First-principles data

[DFT-HSE06] CaZrIr2Al [I-4m2, No. 119]: elastic tensor component C33 = 214.8 GPa, elastic tensor component C44 = 25.77 GPa, νH = 0.383, longitudinal sound speed in the polycrystalline material = 4.370 km s⁻¹, transverse acoustic velocity vT in polycrystalline form = 1.905 km s⁻¹, Debye temperature from elastic constants = 235.4 K